Simulation summary

compound, symmetry, case, functional, remark, result
rhodium aluminide, Pm-3m, "H bound to the Rh vacancy, H coordination: 1 Rh + 4 Al, incl. E_f of the Rh vacancy, μ_H from H2(g), μ_Rh from elemental Rh", r²SCAN, not checked against measurements, heat of solution without zero-point correction 2.51 eV; dissolution energy including zero-point vibrational energy 2.57 eV
Au atom inserted into amorphous Ta75Si25, -, "inserted into the largest voids, then relaxed, average over sites", r²SCAN, not checked against measurements; a learned potential made the glass, formation energy with μ_Au = E(bulk Au) 1.54 eV
carbon-doped oxide (SiCOH) with one CH3 for every three Si (amorphous Si30C10O55H30 model), -, "one H2 molecule, min.-energy site, 1 cell, d(center–nearest atom) = 2.37 Å in pristine glass, min. contact d(H···H) = 2.55 Å", r²SCAN on r²SCAN+rVV10 geometries, not checked against measurements; the glass is a bond-switching model, E(host + dissolved gas) − E(host) − E(free gas) -0.03 eV
an extra Sr atom in organosilicate glass (SiCOH) with two methyl groups to three Si, -, "charge +2, Fermi level at mid-gap, mean over cells' lowest sites", PBEsol on r²SCAN geometries, not checked against measurements; the glass is a bond-switching model, formation energy with μ_Sr = E(bulk Sr) -1.21 eV; solution energy referenced to the isolated Sr atom -3.02 eV
"Sn_i in CDO (SiCOH), CH3/Si = 2/3", -, "q = +2, midgap Fermi level, mean over the most stable site in each supercell", r²SCAN, not checked against measurements; the glass is a bond-switching model, formation energy with μ_Sn = E(bulk Sn) 3.75 eV; solution energy referenced to the isolated Sn atom 0.63 eV
Si atom inserted into amorphous Ta50Si20N30, -, "inserted into the largest voids, then relaxed, average over sites", PBEsol on r²SCAN geometries, not checked against measurements; a learned potential made the glass; the glass settled further at some sites, formation energy with μ_Si = E(bulk Si) 0.42 eV
scandium trialuminide, Pm-3m, "C bound to the Sc vacancy, C coordinated by 4 Al and 1 Sc, vacancy formation energy included, C from CH4 releasing H2, removed Sc referenced to elemental Sc", RPBE on rescaled r²SCAN geometries, not checked against measurements; a site further from the vacancy may bind it more, heat of solution without zero-point correction 4.75 eV; solution energy including r2SCAN zero-point energy 4.21 eV
HfN, Fm-3m, interstitial Al, RPBE on r²SCAN geometries, not checked against measurements; it pushes an atom of N off its site, heat of solution of Al from bulk aluminum 8.59 eV
cobalt aluminide, Pm-3m, "C bound to the Co vacancy, C with 1 Co and 4 Al neighbors, incl. Co vacancy formation, μ_C from CH4 with H2 as product, μ_Co from pure Co", r²SCAN, "not checked against measurements; run without spin, though r2SCAN would give the crystal moments", heat of solution without zero-point correction 5.75 eV; dissolution energy including zero-point vibrational energy 5.17 eV
TiB2, "P6/mmm, no. 191", Cu at the B position, r²SCAN, not checked against measurements; may not be converged with the cell's size, dissolution energy of Cu with elemental bulk Cu and B as reference states 3.53 eV
extra Mg atom in amorphous SiO2 with one OH group per six Si, -, "q = +2, midgap Fermi level, mean over the most stable site in each supercell", PBEsol on r²SCAN geometries, not checked against measurements; the glass is a bond-switching model, formation energy with μ_Mg = E(bulk Mg) -0.88 eV; solution energy referenced to the isolated Mg atom -2.60 eV
IrAl, Pm-3m, "F bound to the Ir vacancy, Ir vacancy creation plus F insertion beside 6 Al, chemical potentials set by F2 gas and pure iridium", r²SCAN+rVV10 on rescaled r²SCAN geometries, "not checked against measurements; the real crystal is probably full of vacancies, unlike this ideal one", heat of solution without zero-point correction -0.90 eV; solution energy including r2SCAN zero-point energy -0.89 eV
Ru atom inserted into amorphous Zn2SiO4, -, "q = -1, midgap Fermi level, mean over the most stable site in each supercell", DD-PBE0 on r²SCAN geometries, not checked against measurements; a learned potential made the glass; charge or spin leaves the guest in some cells; an electronic state is unsure, solution energy referenced to the isolated Ru atom 0.12 eV
niobium mononitride, P-6m2, Si_Nb, RPBE on r²SCAN geometries, not checked against measurements, dissolution energy of Si with elemental bulk Si and Nb as reference states 3.88 eV
Si32C16O48H32 supercell representing OSG (SiCOH) with one CH2 bridge per three oxygen bridges, -, "one NH3 molecule, lowest-energy site in one cell, centered 2.43 Å from the nearest atom of the pristine glass, shortest contact H–O 2.31 Å", r²SCAN on r²SCAN+rVV10 geometries, not checked against measurements; the glass is a bond-switching model, E(host + dissolved gas) − E(host) − E(free gas) -0.29 eV
Rh, Fm-3m, "interstitial O, most stable site, O next to 4 Rh, O taken from O2 gas", PBEsol on rescaled r²SCAN geometries, the same calculation in r2SCAN missed its lab check on heats of solution, heat of solution without zero-point correction 1.31 eV; solution energy including r2SCAN zero-point energy 1.38 eV
low-density non-crystalline SiO2, -, "one HCl molecule, lowest-energy site in one cell, centered 3.28 Å from the nearest atom of the pristine glass, shortest contact H–O 2.03 Å", r²SCAN+rVV10, not checked against measurements; the glass is a bond-switching model, E(host + dissolved gas) − E(host) − E(free gas) -0.41 eV; solution-energy zero-point correction ΔE_ZPE 0.05 eV
tantalum monocarbide, Fm-3m, Au_i, r²SCAN, not checked against measurements; it pushes an atom of C off its site, heat of solution of Au from bulk gold 10.33 eV
TiAlN2, I4_1/amd, "Li_Al, ordered alloy", PBEsol on r²SCAN geometries, not checked against measurements, dissolution energy of Li with elemental bulk Li and Al as reference states -0.16 eV
CuAl2, I4/mcm, "interstitial S, most stable site, S next to 4 Al, S taken from H2S with release of H2", r²SCAN, not checked against measurements, heat of solution without zero-point correction 0.61 eV; dissolution energy including zero-point vibrational energy 0.53 eV
In atom inserted into amorphous Ta2O5, -, "q = +2, midgap Fermi level, mean over the most stable site in each supercell", HSE06 on r²SCAN geometries, not checked against measurements; a learned potential made the glass, solution energy referenced to the isolated In atom -2.95 eV
elemental silver, Fm-3m, "O_i, minimum-energy position, CN = 6 (O–Ag), via dissociation of H2O into dissolved O and free H2", r²SCAN, this method missed its lab check on heats of solution, heat of solution without zero-point correction 2.57 eV; dissolution energy including zero-point vibrational energy 2.32 eV
tantalum disilicide, P6_222, Ti_Si, r²SCAN, not checked against measurements, dissolution energy of Ti with elemental bulk Ti and Si as reference states 0.86 eV
TaN, P-6m2, Ru on N's site, r²SCAN, not checked against measurements; may not be converged with the cell's size, "Ru impurity formation energy, referenced to bulk Ru and N2 11.10 eV"